1. cubic Y2O3 [Ia-3], Al on Y's site next to interstitial H, charge +2, spin 1/2, on the Y site with 6 O at a mean 2.28 Å, about C1 symmetry, nucleus: O with 1 Al at 1.82 Å and 3 Y at 2.37 to 2.60 Å, 2.83 Å from the atom with the most spin: hybrid DFT (HSE06) p contribution to the site's PAW-sphere spin magnetisation 0.045 electrons
2. gaseous NiCl2(C2H4), name: dichloro(ethylene)nickel: G0W0@ωB97X-D3(BJ)//ωB97X-D3(BJ) (remark: not checked against measurements) binding energy of occupied level 25 counted down from the HOMO, degenerate levels counted once 16.3 eV, binding energy of occupied level 26 counted down from the HOMO, degenerate levels counted once 17.9 eV, binding energy of occupied level 27 counted down from the HOMO, degenerate levels counted once 21.1 eV, binding energy of occupied level 28 counted down from the HOMO, degenerate levels counted once 21.1 eV, binding energy of occupied level 29 counted down from the HOMO, degenerate levels counted once 24.0 eV, binding energy of occupied level 30 counted down from the HOMO, degenerate levels counted once 24.2 eV
3. GaN(10-10) (clean surface), surface Ga atom (bonded to 3 N, and to N of the adsorbate; level with the adsorbate-free surface's top heavy atom; Ga-N 1.91 to 1.96 Å, Ga-adsorbate N 2.03 Å) beside the adsorbed product of the step NH3 → NH2* + H* (NH3 dissociates at a bond to H), coverage 1.01 × 10¹⁴ cm⁻²: r2SCAN ΔSCF on r2SCAN+rVV10 geometries (remark: its lab check passed, but had no case like this; its calibration, in a metal, may not carry over; the product may have lower forms) binding energy E<sub>b</sub> of the gallium 2p3/2 level with respect to the vacuum level of the surface without adsorbates (calibrated to one measured line) 1122.35 eV
4. adsorbed SiClI<sub>3</sub> on Co/Si-terminated CoSi<sub>2</sub>(110): rev-vdW-DF2 (remark: this method missed its lab check on binding energies) free energy of adsorption with harmonic vibrational contributions at 200 °C and 10 Pa 0.20 eV, free energy of adsorption with harmonic vibrational contributions at 300 °C and 10 Pa 0.46 eV, free energy of adsorption with harmonic vibrational contributions at 400 °C and 10 Pa 0.73 eV
5. monoclinic HfO2(010) between Mo(110) electrodes with 5.6 more O per nm², Si on Mo's site (0.4 Å into the electrode from the electrode's outer plane; nearest its centre are Si at 0.0 Å, Mo at 2.5 Å and Mo at 2.5 Å) in a stack: PBEsol on r2SCAN geometries (remark: atoms' shifts narrowly missed their lab check; one small model of the interface; includes a wider rearrangement of the stack) initial-state shift in the 1s binding energy of one oxygen atom caused by the defect centered 2.9 Å away -0.31 eV, defect-induced chemical shift of the molybdenum 3d binding energy (initial state, one atom, lower-valued of 2 environments at 3.1 Å from the defect centre) -0.15 eV, defect-induced Mo 3d core-level binding energy shift (initial-state approximation, single atom at 3.1 Å from the defect centre, higher-valued of 2 groups there) -0.05 eV, initial-state shift in the 3d binding energy of one molybdenum atom caused by the defect centered 3.3 Å away 0.13 eV, initial-state shift in the 1s binding energy of one oxygen atom caused by the defect centered 3.4 Å away -0.86 eV, initial-state shift in the 1s binding energy of one oxygen atom caused by the defect centered 3.5 Å away -0.01 eV
6. anatase (titanium dioxide), point defect Ni<sub>Ti</sub>, charge +1, spin 1/2, about Cs symmetry, nucleus: Ti with 6 O at 1.87 to 2.39 Å, 2.39 Å from the atom with the most spin: hybrid DFT (HSE06) (remark: not checked against measurements; a lower, rearranged state exists) quadrupole coupling constant eQV_zz/h for titanium-47 33.9 MHz, asymmetry parameter η 0.13
7. alpha-Al2O3 [R-3c], Ge on Al's site next to Hf on Al's site, in its lowest form at each charge: DFT (r2SCAN) (remark: not checked against measurements) (-/2-) double acceptor level above the valence band 6.14 eV, dε(-1/-2)/dP, referenced to the VBM 32 meV/GPa, rate of change with pressure of E<sub>C</sub> − E<sub>T</sub> for the (-1/-2) level 18 meV/GPa
8. 4H-silicon carbide [#186], F<sub>i</sub>-Sc<sub>Si</sub> pair, 4H polytype, charge 0, on the C site with 4 Si at 1.89 Å and the Si site with 4 C at 1.88 to 1.89 Å, atom: C with 1 F at 1.43 Å and 3 Si at 1.87 Å, 1.4 Å from the defect: r2SCAN ΔSCF (remark: such values missed their lab check) C 1s BE shift referenced to the same crystallographic site in the pristine host 2.18 eV, C 1s core-level binding energy shift relative to the average over C sites in the perfect crystal 2.20 eV, C 1s BE shift due to initial-state effects, relative to the same lattice site in the pristine bulk 1.78 eV, core-hole screening component of the carbon 1s XPS chemical shift vs. the same crystallographic site in the defect-free crystal 0.40 eV
9. Al(CH3CH(CH2)CH3)2(acac) adsorbed on Al/Cu-terminated η2-CuAl(001) (axes b < c < a), acac: acetylacetonate: rev-vdW-DF2 ΔZPE_ads -0.02 eV, net Bader charge of the adsorbate -1.71 e, work function shift on adsorption at 1 adsorbate per 1.48 nm² -0.22 eV, ω<sub>max</sub> of the adsorbate (harmonic) 3055 1/cm
10. Si(100)-(2×1):H,NH<sub>2</sub> (one of each per dimer, NH<sub>2</sub> at the same end of every dimer in a row), band of the wag of NH2 bonded to Si (the lower in wavenumber of 2 such; one mode per cell) at the reacting site after the step N-H* + MoO2Cl2 → N-MoO2Cl* + HCl, in-plane cell area of 1.2 nm²: DFT (PBEsol) (remark: not checked against measurements; the product may have lower forms; rough, from few k-points) absolute IR intensity A per cell (E ∥ surface, both directions summed) 26 km/mol
11. cubic PtCu<sub>3</sub> (111) surface [#221], L1₂ structure, 17.0-Å-thick slab relaxed in the 1×1 cell, cleavage between layers separated by 2.13 Å, mixed Cu/Pt outer layers on both sides, the Pt atom lying 0.01 Å below the outermost atom: DFT (r2SCAN) out-of-plane displacement Δz from the bulk site (positive outward) -0.03 Å, lateral displacement relative to the bulk-terminated position 0.00 Å, QTAIM atomic charge -0.65 e, d<sub>min</sub>(Pt-Cu) 2.58 Å
12. OsSi [Pm-3m], free-standing 0.87 nm diameter [111] nanowire, 24 atoms per repeat, as Os12Si12: RPBE on rescaled r2SCAN geometries (remark: this method missed its lab check on elements' work functions) electron work function 4.80 eV